* gallium on the hafnium site near the interface of a-HfO2 on a-InGaZn4O7, 6.0 Å into the amorphous HfO2 from interface 2, at a site bonded to 6 O: TASK (remark: one site in one model; the glass itself may hold the carrier; involves a charge at which the stack's own anions bond to each other; the same calculation in HSE06 missed its lab check) Fermi level above the amorphous InGaZn4O7 VBM at which charge states +1 and -1 have equal formation energy 0.66 eV